revPBE gives ZnGeN2 (R3m) an E_form of 0.10 eV atom⁻¹.